[ωB97M-V//ωB97X-D3(BJ)] gaseous Rh(CO)3(NO), name: tricarbonyl(nitrosyl)rhodium (remark: not checked against measurements; spin-contaminated): anion vertical detachment energy = 2.32 eV
[PBE0-D3(BJ)//ωB97X-D3(BJ)] gaseous (SiMeCl2)2, name: 1,1,2,2-tetrachloro-1,2-dimethyldisilane (remark: not checked against measurements): anion vertical detachment energy = 2.08 eV
[B2GP-PLYP-D3(BJ)//ωB97X-D3(BJ)] gaseous PtI3, name: platinum triiodide (remark: not checked against measurements; includes a large, rough spin-orbit shift; probably a little low, as the bonds to iodine come out too short): anion vertical detachment energy = 3.76 eV
[ωB97M-V//ωB97X-D3(BJ)] gaseous SnMe3I, name: iodotrimethyltin (remark: not checked against measurements; probably a little low, as the bonds to iodine come out too short): anion vertical detachment energy = 1.94 eV
[r²SCAN-D4//ωB97X-D3(BJ)] gaseous SF4Br, name: bromotetrafluorosulfur (remark: not checked against measurements): anion vertical detachment energy = 4.38 eV
[CCSD(T)//ωB97X-D3(BJ)] gaseous Hf(NH2)2, name: diamidohafnium (remark: not checked against measurements; more diffuse functions might bind the anion more): anion vertical detachment energy = 0.18 eV
[PBE0-D3(BJ)//ωB97X-D3(BJ)] gaseous TiI2, name: titanium diiodide (remark: not checked against measurements; a ground state's spin is unsure; probably a little low, as the bonds to iodine come out too short): anion vertical detachment energy = 1.82 eV
[r²SCAN-D4//ωB97X-D3(BJ)] gaseous GeF(dmamp), name: (1-dimethylamino-2-methyl-2-propoxo)fluorogermanium (remark: not checked against measurements; the ion is at best metastable): vertical photodetachment energy of the anion in its rearranged form = 0.96 eV
[CCSD(T)//ωB97X-D3(BJ)] gaseous SbI2, name: antimony diiodide (remark: not checked against measurements; a ground state's spin is unsure; probably a little low, as the bonds to iodine come out too short): anion vertical detachment energy = 3.41 eV
[CCSD(T)//ωB97X-D3(BJ)] gaseous CH2I2, name: diiodomethane (remark: not checked against measurements; not a one-electron transition, so may not be a spectrum's first strong band): vertical detachment energy of the anion (weakly bound fragments) = 3.23 eV
[CCSD(T)//ωB97X-D3(BJ)] gaseous W(OH), name: hydroxotungsten (remark: not checked against measurements): anion vertical detachment energy = 1.21 eV
[PBE0-D3(BJ)//ωB97X-D3(BJ)] gaseous C3F6, name: hexafluoropropene (remark: not checked against measurements): anion vertical detachment energy = 2.09 eV